DFT results

With revPBE, we obtain for InAlPSb (R3m) an electronic density of states near the Fermi level (within about 0.2 eV) of 0.063 states/eV per atom. Calculations on neutral hydrogen in an interstitial position in TaW<sub>2</sub> (Fmmm) (36-atom cell) with r²SCAN yield a largest displacement magnitude among host-lattice atoms of 0.056 Å. With GGA-PBEsol, we obtain for Zn substituting for Cd (site 3 of 6) in Cd6S3SeTe2 (P3m1) (1 in 18) a theoretical energy of the lowest unoccupied state relative to the highest occupied state of 0.000 eV. With GGA-PBEsol, we obtain for a (010) slab of PdAuSn<sub>8</sub> (C222) (17.3 Å film) a work function of 4.06 eV. With PBEsol+D3(BJ), we obtain for a neutral Al interstitial in InAlO3 (P63/mmc) (30-atom cell, from the pure elements) (remark: doubtful: it includes the strain energy of another functional's geometry) a defect formation enthalpy ΔH<sub>f</sub> of 3.83 eV. Calculations on a sheet of Ta2NiS5 (Cmcm) (2 layers) with PBE+D3(BJ) yield a cleavage energy of 0.49 J/m². Calculations on pyrite-type AuSb<sub>2</sub> with SCAN yield an electronic density of states near the Fermi level (within about 0.4 eV) of 0.403 states/eV per atom. With DFT-LDA, we obtain for a sheet of CrSiTe3 (R-3) (3 layers) an electron affinity (EA) of 4.84 eV. With EAM (force field), we obtain for FePtNi<sub>6</sub> (P4/mmm) a Voigt–Reuss–Hill shear modulus of 70.98 GPa, a Young's modulus (Voigt–Reuss–Hill average) of 188.9 GPa, a C11 of 241.7 GPa, a C12 of 158.3 GPa, a C13 of 163.8 GPa and a C33 of 218.4 GPa. Calculations on Rb<sub>3</sub>TaO<sub>8</sub> (I-42m) with GGA-PBEsol yield an E<sub>f</sub> of -1.52 eV/atom. Calculations on Sc<sub>3</sub>CuAu<sub>2</sub>Si<sub>3</sub> (Amm2) with GGA-PBEsol yield an electronic density of states near the Fermi level (within about 0.4 eV) of 0.264 states/eV per atom and a ΔE<sub>mix</sub> vs. P31m ScCuSi and P31m ScAuSi of -5.633 meV/atom. Calculations on a neutral platinum interstitial in Pt<sub>2</sub>Te<sub>3</sub> (C2/m) (30-atom cell, Pt-rich) with PBE+D3(BJ) yield a defect formation enthalpy ΔH<sub>f</sub> of 0.91 eV. With SevenNet-l3i5 (machine-learned potential), we obtain for Mg<sub>2</sub>FeNiF<sub>8</sub> (Immm) an average volume per atom of 11.7 Å^3/atom. With GGA-PBEsol, we obtain for a (010) slab of Fe<sub>2</sub>Co (Fmmm) (6.0 Å film) an electronic density of states near the Fermi level (within about 0.2 eV) of 0.877 states/eV per atom, a spin polarisation of the electronic states near the Fermi level of -50.70 % and a max. atomic spin moment m<sub>s</sub> of 2.655 μB. Experimentally, CuGaTe2 (I-42d) has a band gap of 1.24 eV (300 K, p-type). With GGA-PBE, we obtain for a (110) slab of chalcopyrite CuGaTe<sub>2</sub> (I-42d) (6.5 Å film) a theoretical direct gap E<sub>g</sub>,dir of 0.849 eV. Calculations on InGa2As2Sb (P3m1) with GGA-PBEsol yield a cell parameter a of 4.216 Å and a cell parameter along the c axis of 10.34 Å. With GGA-PBE, we obtain for Li<sub>2</sub>TaNbO<sub>6</sub> (R-3) an orientationally averaged effective hole mass (harmonic average) of 1.739 m_e. Calculations on a neutral tellurium-site vacancy in W<sub>2</sub>S<sub>2</sub>SeTe (P3m1) (24-atom cell) with HSE06@PBE yield a theoretical largest gap near E<sub>F</sub> of 0.783 eV and a theoretical energy of the lowest unoccupied state relative to the highest occupied state of 0.783 eV. Calculations on a cadmium-on-copper substitution (next to 3 Al, 6 Cu and 3 Pt) in PtCu<sub>4</sub>Al<sub>2</sub> (R3m) (25% Cd) with GGA-PBEsol yield an electronic density of states near the Fermi level (within about 0.4 eV) of 0.363 states/eV per atom. With DFT-LDA, we obtain for a (001) slab of gamma-TiCu (P4/nmm) (5.8 Å film) a specific surface energy of 3.29 J/m². Calculations on a neutral Ga vacancy in In3GaSe4 (P3m1) (32-atom cell) with r2SCAN+rVV10 (remark: doubtful) yield a M<sub>tot</sub> per cell of 1 μB. Calculations on the (001) surface of ferruccite (NaBF4) (Cmcm) (10.4 Å film) with PBE+D3(BJ) yield an E<sub>vac</sub> − E<sub>VBM</sub> of 9.21 eV. Calculations on a nanosheet of In<sub>2</sub>SeS (P-3m1) (1 layer) with PBE+D3(BJ) (remark: doubtful) yield an electron affinity (EA) of 4.54 eV. With r2SCAN+SOC, we obtain for a (001) slab of ThB<sub>12</sub> (Fm-3m) (3.8 Å film) a theoretical bandgap energy of 0.00 eV.